DFT results

1. monoclinic HfO2 (space group P2_1/c, #14), C_i defect, charge +3, spin 1/2, about C1 symmetry, nucleus: Hf with 7 O at 2.03 to 2.23 Å and 1 C at 2.62 Å, 2.62 Å from the atom with the most spin: PBEsol on HSE06 geometries (remark: this charge is never the stable one; the isotropic part lacks core polarization) Hf-177 isotropic HFCC 16.6 MHz, ¹⁷⁷Hf anisotropic hyperfine parameter b (A∥ = a + 2b) -0.62 MHz